First-principles data

Task: estimate the ωB97M-V with measured sublimation enthalpies result for the reaction Co(Me-amd)2(g) → Co(s) + 2 CH3NCNCH3(g) + C2H4(g) + H2(g) (Me-amd: N,N'-dimethylacetamidinate) (remark: this method missed its lab check).
Answer: reaction enthalpy at 298 K 2.41 eV

Task: estimate the CCSD(T) with measured sublimation enthalpies and rev-vdW-DF2's formation energy of the solid result for the overall reaction TiBr4(g) + 6 SiHCl3(g) = TiSi2(s) + 4 SiCl4(g) + 4 HBr(g) + 2 HCl(g).
Answer: reaction enthalpy at 298 K 3.92 eV

Task: estimate the CCSD(T) with measured sublimation enthalpies and rev-vdW-DF2's formation energy of the solid result for the reaction 2 Rh(acac)(CO)2(g) + 9 AlH(CH3)2(g) → Rh2Al9(s) + 2 CH3CCC(CH3)O(g) + 8 C2H2(g) + 6 CO(g) + 49/2 H2(g) (acac: acetylacetonate).
Answer: reaction enthalpy at 298 K 20.31 eV

Task: estimate the ωB97M-V with measured sublimation enthalpies result for the reaction Ir(CH2CHCH2)3(g) + 21 N2O(g) → Ir(s) + 9 CO2(g) + 9/2 H2(g) + 21 N2(g) + 3 H2O(g) (remark: this method missed its lab check).
Answer: reaction enthalpy at 298 K -65.19 eV

Q: What does ωB97M(2) with measured sublimation enthalpies give for the reaction Ru(CH2CHCH2)2(cod)(g) + 3 CH3CH(CH3)OH(g) → Ru(s) + 3 CH3C(CH3)O(g) + 14/3 CH3CHCH2(g) (cod: 1,5-cyclooctadiene) (remark: the same calculation in ωB97M-V missed its lab check)?
A: The reaction enthalpy at 298 K is 0.95 eV.

Task: estimate the CCSD(T) with measured sublimation enthalpies and rev-vdW-DF2's formation energy of the solid result for the reaction Ni(dmap)2(g) + Si2H6(g) → NiSi2(s) + 2 CH3N(CH3)CH2C(CH3)O(g) + 4 H2(g) (dmap: 1-dimethylamino-2-propoxide).
Answer: reaction enthalpy at 298 K -0.32 eV

Task: estimate the ωB97M(2) with measured sublimation enthalpies result for the reaction Rh(acac)(CO)2(g) + 3 (CH3)2NNH2(g) → Rh(s) + 3 CH3NCH2(g) + 3 HCN(g) + 4 CO(g) + 13/2 H2(g) (acac: acetylacetonate) (remark: the same calculation in ωB97M-V missed its lab check).
Answer: reaction enthalpy at 298 K 6.70 eV

Task: estimate the ωB97M(2) with measured sublimation enthalpies and rev-vdW-DF2's formation energy of the solid result for the reaction Ta((CH3)3CN)(N(CH3)2)3(g) + 2 SiH3N(CH3)2(g) → TaSi2(s) + CH3C(CH2)CH3(g) + 4 CH3NCH2(g) + 2 HCN(g) + 15/2 H2(g) (remark: the same calculation in ωB97M-V missed its lab check).
Answer: reaction enthalpy at 298 K 8.38 eV

Q: What does CCSD(T) with measured sublimation enthalpies and rev-vdW-DF2's formation energy of the solid give for the reaction 1/2 [RhCl(CO)2]2(g) + 4/3 SiH3CH3(g) → RhSi(s) + 1/3 SiHCl3(g) + 2 CO(g) + 11/6 H2(g) + 4/3 CH3(g)?
A: The reaction enthalpy at 298 K is 0.96 eV.

Task: estimate the ωB97M(2) with measured sublimation enthalpies and rev-vdW-DF2's formation energy of the solid result for the reaction NbCp(CO)4(g) + Si2H6(g) → NbSi2(s) + 5/3 CH3CCH(g) + 4 CO(g) + 13/6 H2(g) (remark: the same calculation in ωB97M-V missed its lab check).
Answer: reaction enthalpy at 298 K 2.20 eV

Q: What does ωB97M-V with measured sublimation enthalpies and rev-vdW-DF2's formation energy of the solid give for the reaction 4/3 Al(N(CH3)2)3(g) + 1/2 [RhCl(CO)2]2(g) → RhAl(s) + 1/3 AlCl3(g) + 4 CH3NCH2(g) + 2 CO(g) + 2 H2(g) (remark: this method missed its lab check)?
A: The reaction enthalpy at 298 K is 3.02 eV.

Task: estimate the CCSD(T) with measured sublimation enthalpies and rev-vdW-DF2's formation energy of the solid result for the reaction Ni(CO)4(g) + SiH3N(CH3)2(g) → NiSi(s) + CH3NCH2(g) + 4 CO(g) + 2 H2(g).
Answer: reaction enthalpy at 298 K 1.92 eV

Task: estimate the ωB97M-V with measured sublimation enthalpies result for the reaction Mo(N(CH3)2)4(g) + 2 SiH(CH3)3(g) → Mo(s) + 2 Si(CH3)3(N(CH3)2)(g) + 2 HN(CH3)2(g) (remark: this method missed its lab check).
Answer: reaction enthalpy at 298 K -3.40 eV

Q: What does ωB97M(2) with measured sublimation enthalpies and rev-vdW-DF2's formation energy of the solid give for the reaction 1/2 [RuF5]2(g) + 3/4 Si3H8(g) → RuSi(s) + 5/4 SiF4(g) + 3 H2(g) (remark: the same calculation in ωB97M-V missed its lab check)?
A: The reaction enthalpy at 298 K is -12.81 eV.

Task: estimate the ωB97M-V with measured sublimation enthalpies and rev-vdW-DF2's formation energy of the solid result for the reaction of gaseous W(C6H6)2 with 2 SiH3CH3(g) to give solid WSi2, 7 C2H2(g) and 5 H2(g) (remark: this method missed its lab check).
Answer: reaction enthalpy at 298 K 12.64 eV

Task: estimate the ωB97M(2) with measured sublimation enthalpies and rev-vdW-DF2's formation energy of the solid result for the reaction Co(CH2CHCH2)(CO)3(g) + SiH3Cl(g) → CoSi(s) + 1/2 C2H4(g) + C2H2(g) + 3 CO(g) + 3/2 H2(g) + HCl(g) (remark: the same calculation in ωB97M-V missed its lab check).
Answer: reaction enthalpy at 298 K 5.21 eV